According to r2SCAN meta-GGA, Y3Sc2Al3O12 garnet has an rms vibrational amplitude of yttrium along a single axis at T = 298 K of 0.064 angstrom, an rms vibrational amplitude of scandium along a single axis at T = 298 K of 0.061 angstrom, an rms vibrational amplitude of aluminum along a single axis at T = 298 K of 0.060 angstrom and an rms vibrational amplitude of oxygen along a single axis at T = 298 K of 0.071 angstrom.
At the r2SCAN+rVV10 level, La2MgS4 (Pnma, No. 62) shows an rms vibrational amplitude of lanthanum along a single axis at T = 298 K of 0.108 angstrom, an rms vibrational amplitude of magnesium along a single axis at T = 298 K of 0.122 angstrom and an rms vibrational amplitude of sulfur along a single axis at T = 298 K of 0.115 angstrom.
At the r2SCAN+rVV10 level, Pb2CdBr6 (P-3) shows an rms vibrational amplitude of lead along a single axis at T = 298 K of 0.168 angstrom, an rms vibrational amplitude of cadmium along a single axis at T = 298 K of 0.173 angstrom and an rms vibrational amplitude of bromine along a single axis at T = 298 K of 0.161 angstrom.
According to r2SCAN+U, MgCoCr4O8 (F-43m, No. 216) has an rms vibrational amplitude of magnesium along a single axis at T = 298 K of 0.069 angstrom, an rms vibrational amplitude of cobalt along a single axis at T = 298 K of 0.067 angstrom, an rms vibrational amplitude of chromium along a single axis at T = 298 K of 0.057 angstrom and an rms vibrational amplitude of oxygen along a single axis at T = 298 K of 0.067 angstrom.
According to r2SCAN+U, Mg14NiCoO16 (Pmmm, No. 47) has an rms vibrational amplitude of magnesium along a single axis at T = 298 K of 0.063 angstrom, an rms vibrational amplitude of nickel along a single axis at T = 298 K of 0.058 angstrom, an rms vibrational amplitude of cobalt along a single axis at T = 298 K of 0.059 angstrom and an rms vibrational amplitude of oxygen along a single axis at T = 298 K of 0.063 angstrom.
At the r2SCAN meta-GGA level, wurtzite-stannite Cu2HgSiS4 shows an rms vibrational amplitude of copper along a single axis at T = 298 K of 0.126 angstrom, an rms vibrational amplitude of mercury along a single axis at T = 298 K of 0.140 angstrom, an rms vibrational amplitude of silicon along a single axis at T = 298 K of 0.086 angstrom and an rms vibrational amplitude of sulfur along a single axis at T = 298 K of 0.097 angstrom.
According to r2SCAN meta-GGA, CrRh3 (Pm-3m, No. 221) has an rms vibrational amplitude of chromium along a single axis at T = 298 K of 0.064 angstrom and an rms vibrational amplitude of rhodium along a single axis at T = 298 K of 0.057 angstrom.
According to r2SCAN+U, trititanium pentoxide (C2/m, No. 12) has an rms vibrational amplitude of titanium along a single axis at T = 298 K of 0.064 angstrom and an rms vibrational amplitude of oxygen along a single axis at T = 298 K of 0.075 angstrom.
According to r2SCAN meta-GGA, Sr6MgRu2O12 (C2/m, No. 12) has an rms vibrational amplitude of strontium along a single axis at T = 298 K of 0.081 angstrom, an rms vibrational amplitude of magnesium along a single axis at T = 298 K of 0.068 angstrom, an rms vibrational amplitude of ruthenium along a single axis at T = 298 K of 0.055 angstrom and an rms vibrational amplitude of oxygen along a single axis at T = 298 K of 0.091 angstrom.
According to r2SCAN meta-GGA, orthorhombic calcium hafnate (Pnma, No. 62) has an rms vibrational amplitude of calcium along a single axis at T = 298 K of 0.084 angstrom, an rms vibrational amplitude of hafnium along a single axis at T = 298 K of 0.055 angstrom and an rms vibrational amplitude of oxygen along a single axis at T = 298 K of 0.082 angstrom.
At the r2SCAN meta-GGA level, BaNiC2 (Amm2) shows an rms vibrational amplitude of barium along a single axis at T = 298 K of 0.084 angstrom, an rms vibrational amplitude of nickel along a single axis at T = 298 K of 0.074 angstrom and an rms vibrational amplitude of carbon along a single axis at T = 298 K of 0.082 angstrom.
According to r2SCAN meta-GGA, Cu6SnWSe8 (F-43m) has an rms vibrational amplitude of copper along a single axis at T = 298 K of 0.125 angstrom, an rms vibrational amplitude of tin along a single axis at T = 298 K of 0.098 angstrom, an rms vibrational amplitude of tungsten along a single axis at T = 298 K of 0.089 angstrom and an rms vibrational amplitude of selenium along a single axis at T = 298 K of 0.104 angstrom.
At the r2SCAN meta-GGA level, BaGd2ZnO5 (Pnma, No. 62) shows an rms vibrational amplitude of barium along a single axis at T = 298 K of 0.092 angstrom, an rms vibrational amplitude of gadolinium along a single axis at T = 298 K of 0.064 angstrom, an rms vibrational amplitude of zinc along a single axis at T = 298 K of 0.075 angstrom and an rms vibrational amplitude of oxygen along a single axis at T = 298 K of 0.089 angstrom.
At the r2SCAN+U level, AgNiF6 (R-3, No. 148) shows an rms vibrational amplitude of silver along a single axis at T = 298 K of 0.086 angstrom, an rms vibrational amplitude of nickel along a single axis at T = 298 K of 0.085 angstrom and an rms vibrational amplitude of fluorine along a single axis at T = 298 K of 0.119 angstrom.
According to r2SCAN+rVV10, AgP15 (P-1, No. 2) has an rms vibrational amplitude of silver along a single axis at T = 298 K of 0.145 angstrom and an rms vibrational amplitude of phosphorus along a single axis at T = 298 K of 0.109 angstrom.
At the r2SCAN+rVV10 level, MgZnSe2 (Pna21) shows an rms vibrational amplitude of magnesium along a single axis at T = 298 K of 0.121 angstrom, an rms vibrational amplitude of zinc along a single axis at T = 298 K of 0.119 angstrom and an rms vibrational amplitude of selenium along a single axis at T = 298 K of 0.107 angstrom.
At the r2SCAN+rVV10 level, Ba5CaTe6 (C2/m) shows an rms vibrational amplitude of barium along a single axis at T = 298 K of 0.115 angstrom, an rms vibrational amplitude of calcium along a single axis at T = 298 K of 0.127 angstrom and an rms vibrational amplitude of tellurium along a single axis at T = 298 K of 0.116 angstrom.
At the r2SCAN meta-GGA level, Hf6Al2N (Fm-3m, No. 225) shows an rms vibrational amplitude of hafnium along a single axis at T = 298 K of 0.077 angstrom, an rms vibrational amplitude of aluminum along a single axis at T = 298 K of 0.080 angstrom and an rms vibrational amplitude of nitrogen along a single axis at T = 298 K of 0.077 angstrom.
According to r2SCAN meta-GGA, Ba2CuO4 (I4/mmm) has an rms vibrational amplitude of barium along a single axis at T = 298 K of 0.081 angstrom, an rms vibrational amplitude of copper along a single axis at T = 298 K of 0.072 angstrom and an rms vibrational amplitude of oxygen along a single axis at T = 298 K of 0.100 angstrom.
At the r2SCAN meta-GGA level, ordered Ga0.5Al0.5F3 (R-3, No. 148) shows an rms vibrational amplitude of gallium along a single axis at T = 298 K of 0.065 angstrom, an rms vibrational amplitude of aluminum along a single axis at T = 298 K of 0.067 angstrom and an rms vibrational amplitude of fluorine along a single axis at T = 298 K of 0.091 angstrom.
At the r2SCAN meta-GGA level, HoBi2O4Cl (P4/mmm, No. 123) shows an rms vibrational amplitude of holmium along a single axis at T = 298 K of 0.075 angstrom, an rms vibrational amplitude of bismuth along a single axis at T = 298 K of 0.074 angstrom, an rms vibrational amplitude of oxygen along a single axis at T = 298 K of 0.084 angstrom and an rms vibrational amplitude of chlorine along a single axis at T = 298 K of 0.130 angstrom.
According to r2SCAN meta-GGA, MgIrTaO6 (P4_2nm, No. 102) has an rms vibrational amplitude of magnesium along a single axis at T = 298 K of 0.071 angstrom, an rms vibrational amplitude of iridium along a single axis at T = 298 K of 0.050 angstrom, an rms vibrational amplitude of tantalum along a single axis at T = 298 K of 0.061 angstrom and an rms vibrational amplitude of oxygen along a single axis at T = 298 K of 0.073 angstrom.
At the r2SCAN meta-GGA level, Zr3TiN4 (R-3m) shows an rms vibrational amplitude of zirconium along a single axis at T = 298 K of 0.054 angstrom, an rms vibrational amplitude of titanium along a single axis at T = 298 K of 0.067 angstrom and an rms vibrational amplitude of nitrogen along a single axis at T = 298 K of 0.061 angstrom.
According to r2SCAN meta-GGA, beta-OsP4 (P-1) has an rms vibrational amplitude of osmium along a single axis at T = 298 K of 0.047 angstrom and an rms vibrational amplitude of phosphorus along a single axis at T = 298 K of 0.058 angstrom.